First-principles data

According to binary-encounter-Bethe (BEB) theory on G0W0 levels//ωB97X-D3(BJ), gaseous SiCl2(SMe) (name: dichloro(methanethiolato)silicon) (remark: not checked against measurements) has an electron ionization (EI) cross-section peak energy of 65 eV.
At the DFT-r2SCAN level, interstitial Pt in 4H-SiC (P63mc) (4H polytype, charge +2) shows an average Bader charge of 2 C atoms 3.0 Å from the defect center of -2.70 e, an average Bader charge of 2 C atoms 3.1 Å from the defect center of -2.73 e, a Q_Si (Bader, single atom at r = 3.2 Å from the defect centre) of 2.73 e and a Q_C (Bader, single atom at r = 3.3 Å from the defect centre) of -2.71 e.